{"formula": "P42/nmc tetragonal Hf0.75Zr0.25O2, Ba on 6.25% of cation sites, compensating O vacancies on 3.12% of O sites", "case": "stress-free, one quasi-random Hf23Zr7Ba2O62 cell", "xc": "r2SCAN+rVV10", "remark": "the tetragonal cell is distorted, and is tetragonal only on average", "mean Born effective charge of Ba [e]": 2.83, "mean Born effective charge of Hf [e]": 5.22, "mean Born effective charge of Zr [e]": 5.25, "mean Born effective charge of O [e]": -2.62}